Calculated properties

HSE06 hybrid DFT run on MnRhCoGa (F-43m) finished: near-Fermi-level density of states (DOS, window half-width ≈ 0.4 eV) = 0.379 states/eV per atom, spin polarization around the Fermi energy = -39.32 %, maximum site-projected spin moment = 3.874 Bohr magnetons